First-principles data

Ag–Lu pair (neutral atoms, isolated), spin-polarized (unrestricted), lowest state found | scalar-relativistic r²SCAN | ⟨S^2⟩ at 0.9 Å separation: 2.02 | ⟨S^2⟩ at 1 Å separation: 2.02 | ⟨S^2⟩ at 1.1 Å separation: 2.01 | ⟨S^2⟩ at 1.2 Å separation: 2.03 | ⟨S^2⟩ at 1.3 Å separation: 2.07 | ⟨S^2⟩ at 1.4 Å separation: 2.01
He–Ag pair (neutral atoms, isolated), spin-polarized (unrestricted), lowest state found | scalar-relativistic r²SCAN | ⟨S^2⟩ at 0.3 Å separation: 0.76 | ⟨S^2⟩ at 0.35 Å separation: 0.76 | ⟨S^2⟩ at 0.4 Å separation: 0.76 | ⟨S^2⟩ at 0.45 Å separation: 0.76 | ⟨S^2⟩ at 0.5 Å separation: 0.76 | ⟨S^2⟩ at 0.6 Å separation: 0.75
He–Na pair (neutral atoms, isolated), spin-polarized (unrestricted), lowest state found | scalar-relativistic r²SCAN | ⟨S^2⟩ at 0.05 Å separation: 0.77 | ⟨S^2⟩ at 0.07 Å separation: 0.77 | ⟨S^2⟩ at 0.1 Å separation: 0.76 | ⟨S^2⟩ at 0.125 Å separation: 0.76 | ⟨S^2⟩ at 0.15 Å separation: 0.76 | ⟨S^2⟩ at 0.2 Å separation: 0.76
He–W pair (neutral atoms, isolated), spin-polarized (unrestricted), lowest state found | scalar-relativistic r²SCAN | ⟨S^2⟩ at 0.1 Å separation: 6.02 | ⟨S^2⟩ at 0.125 Å separation: 6.02 | ⟨S^2⟩ at 0.15 Å separation: 6.02 | ⟨S^2⟩ at 0.2 Å separation: 6.02 | ⟨S^2⟩ at 0.25 Å separation: 6.03 | ⟨S^2⟩ at 0.3 Å separation: 6.03
P–Ti pair (neutral atoms, isolated), spin-polarized (unrestricted), lowest state found | scalar-relativistic r²SCAN | ⟨S^2⟩ at 0.15 Å separation: 0.77 | ⟨S^2⟩ at 0.2 Å separation: 0.76 | ⟨S^2⟩ at 0.25 Å separation: 0.77 | ⟨S^2⟩ at 0.3 Å separation: 3.75 | ⟨S^2⟩ at 0.35 Å separation: 3.75 | ⟨S^2⟩ at 0.4 Å separation: 0.76
B–Ag pair (neutral atoms, isolated), spin-polarized (unrestricted), lowest state found | scalar-relativistic r²SCAN | ⟨S^2⟩ at 1.5 Å separation: 0.00 | ⟨S^2⟩ at 1.6 Å separation: 0.00 | ⟨S^2⟩ at 1.8 Å separation: 0.00
Be–S pair (neutral atoms, isolated), spin-polarized (unrestricted), lowest state found | scalar-relativistic r²SCAN | ⟨S^2⟩ at 0.3 Å separation: 0.00 | ⟨S^2⟩ at 0.35 Å separation: 0.00 | ⟨S^2⟩ at 0.4 Å separation: 0.00 | ⟨S^2⟩ at 0.45 Å separation: 0.00 | ⟨S^2⟩ at 0.5 Å separation: 0.00 | ⟨S^2⟩ at 0.6 Å separation: 0.00
P–Sc pair (neutral atoms, isolated), spin-polarized (unrestricted), lowest state found | scalar-relativistic r²SCAN | ⟨S^2⟩ at 1.6 Å separation: 0.50 | ⟨S^2⟩ at 1.8 Å separation: 0.00 | ⟨S^2⟩ at 2 Å separation: 0.00